Calculated properties

When a single F-for-O substitution in an amorphous oxide with cation composition In:Ga:Zn = 4:1:1 (charge -1, as a fluoride ion, with two electrons trapped near it, with F bonded to Ga at 2.01 Å, In at 2.15 Å, Ga at 2.25 Å) is calculated with r²SCAN (remark: a learned potential made the glass; in a larger cell the conduction band may take its electrons), the highest harmonic vibrational frequency of the defect atoms (host fixed) is 404 cm⁻¹ and the net Bader charge of that fluorine atom is -0.80 e. We ran r²SCAN-D4//ωB97X-D3(BJ) on the gas-phase dissociative ionization e⁻ + TaO(OMe) → Ta(OMe) + O⁺ + 2 e⁻ (remark: not checked against measurements) and found that its 0 K thermochemical limit for the reaction is 22.18 eV. We ran r²SCAN on HSE06 geometries on Hf-site Cu (Cu_Hf) in monoclinic hafnia (charge -1, spin 1, about C1 symmetry, nucleus: Hf with 7 O at 2.04 to 2.24 Å, 3.08 Å from the atom with the most spin) (remark: hardly checked against measurements for such a metal; the ground state is unsure; the isotropic part lacks core polarization) and found that its Hf-177 isotropic HFCC is -5.60 MHz and its ¹⁷⁷Hf dipolar HFC A_dip (A∥ = A_iso + 2A_dip) is 0.27 MHz. When a pair of neutral Pd and Hf atoms in vacuum (spin treatment: unrestricted, state: lowest found) is calculated with scalar-relativistic r²SCAN, the ⟨S**2⟩ at r = 0.35 Å is 0.00, the ⟨S**2⟩ at r = 0.4 Å is 0.65, the ⟨S**2⟩ at r = 0.45 Å is 6.01, the ⟨S**2⟩ at r = 0.5 Å is 6.01, the ⟨S**2⟩ at r = 0.6 Å is 6.00 and the ⟨S**2⟩ at r = 0.7 Å is 6.00. We ran r²SCAN-D4//PBE0-D3(BJ) on the gas-phase reaction TaCl(NMe2)4 → Ta(NMe2)4 + Cl and found that its bond dissociation enthalpy at 298 K is 432.7 kJ mol⁻¹. When the gas-phase dissociative ionization e⁻ + RuH(PF3)3 → Ru(PF3)3⁺ + H + 2 e⁻ is calculated with ωB97M-V//ωB97X-D3(BJ) (remark: not checked against measurements), the 0 K thermochemical limit for the reaction is 10.09 eV. We ran rev-vdW-DF2 on adsorbed SiClCH3 on Si-terminated Mo5Si3(110) (remark: this method missed its lab check) and found that its formation energy relative to CH4(g), SiH4(g), HCl(g) and H2(g) is -1.69 eV. We ran ωB97M-V//ωB97X-D3(BJ) on the dissociation of gaseous Mo(CO)4(PH3) into Mo(CO)4 and PH3 (remark: not checked against measurements) and found that its BDE at 0 K is 1.28 eV.